Simulation summary

| Crystal | Symmetry | System | Theory | Remark | Result |
|---|---|---|---|---|---|
| β-Si3N4 | - | Bi substituting for Si, charge 0, spin 1/2, about Cs symmetry, nucleus: Si with 4 N at 1.71 to 1.73 Å, 4.22 Å from the atom with the most spin, mean of 2 alike | PBEsol on HSE06 geometries | this charge is never the stable one; the isotropic part lacks core polarization | isotropic HFCC of ²⁹Si -7.44 MHz; b(²⁹Si) (A∥ = a + 2b) -0.47 MHz |
| Al3Ir | P63/mmc | free-standing 1.94 nm thick (10-10) film, 16 atomic layers, both faces Al-terminated, 300 K, current along [1-210], by projection on atomic spheres | DFT-r2SCAN | partly reconstructed from the ideal cut | ballistic conductance projected onto layer 7 from the top (Al), normalised to the total 1.2 %; proportion of the total ballistic conductance G_bal on the Al and Ir atoms of plane 8 from the top 4.7 % |
| gallium zinc oxide (amorphous, 5 Ga per 1 Zn) | - | Ga atom (bonded to 4 O; 3.61 Å from the defect) at an O vacancy (charge 0; the missing O was bonded to 3 Ga; nearest metals Ga at 1.4 Å, Ga at 1.6 Å, Ga at 2.6 Å, Ga at 3.3 Å and Ga at 3.3 Å) | DFT-r2SCAN | such values missed their lab check; a learned potential made the glass; includes a lasting rearrangement of the glass; the sign means little, as η is near 1 | ⁷¹Ga quadrupole coupling constant (C_Q) 12.5 MHz; asymmetry parameter η of the electric field gradient tensor 0.98 |
| clean (-111) face of ZrO2 in the monoclinic phase | - | Br atom (bonded to H, and to Zr of the surface) of intact adsorbed HBr, coverage 0.75 per nm² | r²SCAN ΔSCF on r²SCAN+rVV10 geometries | its lab check passed, but had no case like this; at best metastable, as a reacted form is lower | binding energy Eb of the bromine 3d5/2 level with respect to the vacuum level of the surface without adsorbates (calibrated to one measured line) 76.76 eV |
| indium zinc oxide (amorphous, 2 In per 1 Zn) | - | Zn atom (neighbours O at 2.05, 2.10, 2.10 and 2.23 Å; H at 1.70 Å; nearest metal Zn at 2.80 Å; 1.7 Å from the defect) at an O vacancy holding one H (charge -1; as H on metal; the missing O was bonded to 2 In and 1 Zn; nearest metals In at 1.4 Å, In at 2.0 Å, Zn at 3.1 Å, Zn at 3.2 Å and In at 3.7 Å) | HSE06 ΔSCF on r²SCAN geometries | not checked against measurements; a learned potential made the glass; metals trap two of the electrons, and in HSE06 such forms are almost never as stable as charge +1; includes a lasting rearrangement of the glass; without the cell's charged background, about 0.2 eV higher per unit of positive charge | zinc 2p core-level binding energy minus its mean value in the film without defects 0.23 eV |
| indium gallium oxide (amorphous, 1 In per 2 Ga) | - | O atom (bonded to 1 In and 3 Ga; 3.22 Å from the defect) at interstitial H (charge -1; as H on metal; nearest metals Ga at 1.6 Å, Ga at 2.0 Å, Ga at 2.9 Å, Ga at 3.0 Å and In at 3.1 Å) | HSE06 on r²SCAN geometries | such values missed their lab check; a learned potential made the glass; usually not the lowest form at this charge; the sign means little, as η is near 1 | C_Q(¹⁷O) 3.38 MHz |
| MoTe2 (2H polytype, P63/mmc) containing 5.4×10²⁰ C atoms per cm³ on 2.08% of its Te lattice sites | - | bulk layered crystal, periodic array of neutral dopants, at the undoped r2SCAN+rVV10 lattice, no spin-orbit coupling | TASK on r²SCAN+rVV10 geometries | not checked against measurements; other states lie between the host-like edges | theoretical dopant-induced band-gap change ΔEg between host-derived band edges 0.096 eV |
| polar orthorhombic (Pca21) Hf0.5Zr0.5O2 with N on 3.12% of the anion sites and compensating vacancies on 1.56% of the O sites | - | (111) film at 0% biaxial strain, one quasi-random Hf16Zr16O61N2 cell, uniform polarization reversal through the tetragonal structure | DFT-r2SCAN | not checked against measurements | energy barrier for polarization reversal 51.2 meV per formula unit; energy difference between the reversed and initial states at fixed dopant positions 11.3 meV per formula unit; ½ΔP on switching, c-axis component 47.9 μC/cm2 |
| aqueous conversion of [Mg(C6H4O2)(OH)(H2O)2]⁻ (trigonal bipyramidal, singlet, ligand bound by 2 phenolic O) to [Mg(C6H4O2)(OH)(H2O)4]⁻ (octahedral, singlet, ligand bound by 1 phenolic O) | - | balanced by liquid water; ligand, in any protonation state: catecholate | PBE0-D3(BJ)/SMD//B3LYP-D4 with no outer waters | not checked against measurements | standard Gibbs free energy change at 25 °C 26.3 kJ/mol |
| aqueous cleavage of the Si-Si bond of Si(OH)-Si at a corner of a ten-atom cage cut from silicon and capped with H, as on a (111) face (a cluster model of silicon) by water (helped by H3PO4) | - | 3 further explicit waters, etchant at 1 mol/L, associative path | ωB97M-V/SMD//B3LYP-D4 | this method missed its lab check | free energy of the pre-reaction complex with respect to the isolated reactants at 25 °C 9.8 kJ/mol; first transition-state free energy with respect to infinitely separated reactants (silicon–oxygen bond formation and hydrogen transfer, 25 °C) 90.0 kJ/mol; ΔG of the first intermediate (adduct) vs. separated reactants at 25 °C 89.1 kJ/mol; Gibbs free energy of the second intermediate (bond cleaved, new group on the central atom) relative to the separated reactants at 25 °C 102.6 kJ/mol; ΔG of the product complex vs. separated reactants (25 °C) -52.1 kJ/mol |
| Mo | No. 229 | pair of substitutional Cu and Cl atoms on the Mo sublattice, 108-site supercell | DFT-r2SCAN | not checked against measurements; only an order of magnitude, with no vibrational entropy | log₁₀ K_pair at 100 °C (dilute-limit equilibrium ratio of pair concentration to the product of isolated-solute concentrations, all per host atom) 5.6; log₁₀ K_pair at 400 °C (dilute-limit equilibrium ratio of pair concentration to the product of isolated-solute concentrations, all per host atom) 3.3 |
| clean GaN(10-10) slab | - | N atom (bonded to 2 H and N, and to Ga of the surface; donating an H bond to N; one of 2 alike) of intact adsorbed N2H4, coverage 1.01 per nm² | r²SCAN ΔSCF on r²SCAN+rVV10 geometries | not checked against measurements | BE(N 1s) − BE(N 1s, N bonded to 2 H and N in N2H4 gas) 0.48 eV; initial-state N 1s binding energy shift with respect to N bound to 2 H and another N in gaseous N2H4 3.09 eV; N 1s final-state shift vs. N with 2 H and one N as nearest neighbors in N2H4 vapor -2.61 eV |